Simulation summary

[DFT (r2SCAN)] PdCsF3 (Pm-3m): heat of formation = -2.07 eV per atom
[DFT (r2SCAN)] CrRbO2 (R-3m): heat of formation = -2.02 eV per atom
[DFT (r2SCAN)] tetragonal magnesium cobalt hydride: heat of formation = -0.30 eV per atom; vs experiment: formation enthalpy -215 kJ/mol
[DFT (r2SCAN)] Y2Tc2O7 (Fd-3m): heat of formation = -2.75 eV per atom
[DFT (r2SCAN)] lithium periodate (P2_1/c): heat of formation = -0.72 eV per atom
[r²SCAN+rVV10] Lu2Ca3P4 (C2/m): heat of formation = -1.39 eV per atom
[DFT (r2SCAN)] PbLi4Sb2 (R-3m): heat of formation = -0.56 eV per atom
[DFT-PBE] AlRe3 (Pm-3n): heat of formation = 0.05 eV per atom
[DFT (r2SCAN)] Zn4Cu2PtRh (I4/mmm): heat of formation = -0.34 eV per atom
[DFT (r2SCAN)] BePt2Mn (P4/mmm): heat of formation = -0.78 eV per atom
[r²SCAN+rVV10] OsO2F (C2): heat of formation = -1.38 eV per atom
[DFT-PBE] ZrPbS3 (Pnma): heat of formation = -1.16 eV per atom